- tetragonal niobium vanadium oxide NbV3O10 (P-4m2, #115): r²SCAN + spin-orbit coupling thermopower of the undoped material at 900 K assuming DOS-proportional scattering -241 uV/K